H_i near the a-HfO2/a-In2O3 interface, 3.2 Å into the amorphous In2O3 from interface 1, bonded to 1 O at charge +1, bonded to 1 In at charge -1 by r2SCAN (remark: one site in one model; one charge is only metastable; not converged with the cell's size; the same calculation in HSE06 missed its lab check) -> E_t − E_v (+1/-1), a-In2O3 2.81 eV
zinc interstitial in amorphous Y2O3, charge +1, mean over cells' lowest sites by r2SCAN (remark: a learned potential made the glass) -> Zn Bader charge 0.66 e, total magnetic moment 1 μ_B
chlorine interstitial (Cl_i) in a-In-Ga-Zn-O with In:Ga:Zn = 2:3:1, at a site where it rests at charge -1 as a chloride ion, with Cl bonded to In at 2.55 Å, In at 2.76 Å, Fermi level at the conduction band minimum, against ½Cl2 by DD-PBE0 (remark: a learned potential made the glass; not checked against measurements; one site in one model; includes a lasting rearrangement of the glass) -> E^f (q = -1) -1.03 eV
amorphous In-Ga oxide (In:Ga = 1:1), In atom (bonded to 5 O at 2.08 to 2.24 Å), defect-free, quenched sample 7 by HSE06 on r2SCAN geometries (remark: such values missed their lab check, which had only other elements; a learned potential made the glass; the sign means little, as η is near 1) -> C_Q(¹¹⁵In) 246 MHz
monoclinic HfO2 (No. 14), Ti replacing Hf next to N at an interstitial site (Ti_Hf–N_i), net spin 0 μB at charge -1 and 1 μB at charge -2, in a metastable form at charge -1 by DD-r2SCAN (remark: one charge is never the lowest (negative U); the host also self-traps holes; such values missed their lab check) -> classical (Franck-Condon) emission energy for radiative hole capture at charge -2 3.38 eV, vertical hole photoionization energy of the defect in charge state -1 5.34 eV
bixbyite In2O3, C replacing O next to Sn replacing In (C_O–Sn_In), charge 0, spin 1/2, on the In site with 6 O at a mean 2.18 Å, about C1 symmetry, nucleus: In with 5 O at 2.14 to 2.43 Å and 1 C at 2.18 Å, 2.18 Å from the atom with the most spin by PBEsol on HSE06 geometries (remark: the isotropic part lacks core polarization) -> isotropic part of the ¹¹⁵In hyperfine interaction -214 MHz, b(¹¹⁵In) (A∥ = a + 2b) 3.46 MHz
MgZnO2 (Pmc21) with W on 6.25% of the Zn sites (1.3×10²¹ cm⁻³), ordered alloy, periodic array of neutral dopants, at the undoped r2SCAN lattice, site symmetry 1, no spin-orbit coupling by TASK on r2SCAN geometries (remark: not checked against measurements; another form is close in energy, and other methods may prefer it) -> average energy of the next-to-lowest majority-spin W d band within the conduction band, from the valence band edge 5.02 eV, second-lowest majority-spin W d conduction-band level bottom above the VBM 4.93 eV, upper edge of the second-lowest majority-spin W d resonance in the conduction band relative to the VBM 5.24 eV, filling of the second-lowest majority-channel W d resonance in the conduction band 0.0 %, on-site W contribution to the second-lowest majority-channel W d state in the conduction band 58 %
gaseous AsH(NEt2)2, name: bis(diethylamino)arsine by binary-encounter-Bethe (BEB) theory on G0W0 levels//ωB97X-D3(BJ) (remark: not checked against measurements) -> total electron impact ionisation cross-section at 50 eV 32.1 Å², total electron impact ionisation cross-section at 70 eV 33.6 Å², total electron impact ionisation cross-section at 100 eV 32.4 Å², total electron impact ionisation cross-section at 200 eV 25.3 Å², total electron impact ionisation cross-section at 500 eV 14.6 Å², total electron impact ionisation cross-section at 1000 eV 8.83 Å²
Ge(100) 2×1 with both atoms of every dimer bearing one Cl, and F in place of 6.3 Cl per nm², removal of one surface atom as GeF4(g), 1.28 nm² cell by HSE06//r2SCAN+rVV10 (remark: not checked against measurements; an upper bound) -> E_rem, lowest value among the sites found, any ligands sourced from the surface 3.36 eV
HCl adsorbed on (112)-oriented, Si-terminated tetragonal WSi2 after prior adsorption of 7.2 O atoms/nm², 1.24 nm² cell by RPBE//rev-vdW-DF2 (remark: the same calculation in rev-vdW-DF2 missed its lab check on clean surfaces; the surface itself rearranges; the layer rearranges into a lower form than its reference; the layer has a lower arrangement that the search missed; the search may have missed a lower arrangement of the layer; may include a further rebuilding of the surface) -> surface binding energy of the adsorbate, E_b (negative if bound) 0.09 eV, weakening of adsorption relative to the clean surface (positive if weaker) 0.07 eV
dissociation of Si2H6* into SiH3SiH2* and H* on the Si-terminated NiSi2(111) surface precovered with 15.6 Si atoms/nm², 1.15 nm² cell by r2SCAN+rVV10//rev-vdW-DF2 (remark: the same calculation in rev-vdW-DF2 missed its lab check on clean surfaces' barriers; it binds differently on the clean surface) -> coverage-induced shift of the transition-state energy from its clean-surface value, both relative to the gas phase 0.21 eV
bare rutile SnO2(110), ordered monolayer of the carboxylic acid C7HF5O2 (R-COOH → RCOO* + H*, R = pentafluorophenyl, H* on a surface anion), 2.33 molecules per nm², 1 per cell by optB88-vdW on rev-vdW-DF2 geometries (remark: not checked against measurements; sensitive to the slab's thickness) -> reaction energy per molecule relative to the uncoated surface and gas-phase molecules (negative = favorable) -2.98 eV